DFT results

Q: What does r2SCAN give for LiCaGdS3 in C2/m, No. 12?
A: The hole mass mh at 13 degrees from [101] is 0.54 m_e, the hole mass mh at 26 degrees from [10−1] is 2.5 m_e and the m*h,b is 5.0 m_e.

Task: estimate the r2SCAN result for B2O3-II.
Answer: effective mass of holes in the a direction 2.4 m_e, mh* (∥ c) 2.5 m_e and m*h,b 5.1 m_e

Q: What does r2SCAN give for CaLaON in Pmma, No. 51?
A: The m*h,b is 1.7 m_e, the effective mass of holes in the a direction is 2.1 m_e and the mh* (∥ c) is 4.8 m_e.

Q: What does r2SCAN+rVV10 give for Cs2Sr2NpS6 in C2/m, No. 12?
A: The m*h,b is 1.8 m_e, the effective mass of holes at 2° to the a-axis is 2.3 m_e and the hole effective mass at 2° from the normal to the ab plane is 5.1 m_e.

Q: What does r2SCAN give for Sc2Cr4Ga3N3 in C2/c?
A: The hole mass mh at 25 degrees from [101] is 0.73 m_e, the m*h,b is 0.75 m_e and the hole mass mh at 2 degrees from [10−1] is 1.4 m_e.

Task: estimate the r2SCAN+U+rVV10 result for CsSrMnI6 in P1, No. 1.
Answer: mh* (14° from b) 11 m_e and effective mass of holes at 27° to the a-axis 34 m_e

Task: estimate the r2SCAN result for Ba3CaF8 in I4/mmm, No. 139.
Answer: m* of holes parallel to the (001) plane 4.8 m_e and mh* (∥ c) 4.2 m_e

Q: What does r2SCAN+rVV10 give for Li(H2S)(SH) in C2/m, No. 12?
A: The hole effective mass at 19° from the normal to the bc plane is 1.1 m_e, the m*h,b is 1.3 m_e and the valence-band hole effective mass at an angle of 19° to c is 19 m_e.

Q: What does r2SCAN+rVV10 give for C12H34Gd2N2O26P4 in P-1, No. 2?
A: The mh* along [011] is 25 m_e.

Q: What does r2SCAN+U give for SrFeSn(PO4)3 in R-3, No. 148?
A: The m* of holes parallel to the (001) plane is 11 m_e and the mh* (∥ c) is 17 m_e.

Task: estimate the r2SCAN+U result for Ni2Fe3Cr(PO4)6 in R3, No. 146.
Answer: m* of holes parallel to the (001) plane 3.4 m_e and mh* (∥ c) 35 m_e

Task: estimate the r2SCAN+U+rVV10 result for K3MnIn3Br8 in R-3m, No. 166.
Answer: m* of holes parallel to the (001) plane 1.3 m_e and mh* (∥ c) 8.6 m_e